Calculated properties

* TaAuN₂ (P1̄): r²SCAN volume 13.3 Å³/atom